First-principles data

compound; system; theory; remark; average length of the bonds undergoing the stretching vibration [Å]
Si(001)-(2×1):H surface (termination intact outside the sites involved); band of the antisymmetric Ge-H stretch of GeH3 bonded to Ge (2 modes per cell) at the reacting site after the step GeH4(g) → GeH3* + H* (at the two atoms of one dimer (bare Ge and bare Ge)), simulation cell of 2.4 nm²; rev-vdW-DF2; the product may have lower forms; 1.541
(101) surface of α-cristobalite SiO2 with 4.9 Q³ silanols/nm²; band of the O-H stretch of weakly hydrogen-bonded OH bonded to Si (one mode per cell) at the reacting site before the step O-H* + Hf(MeCp)2Me(OMe) → O-Hf(MeCp)2(OMe)* + CH4, simulation cell of 1.6 nm²; PBEsol; -; 0.985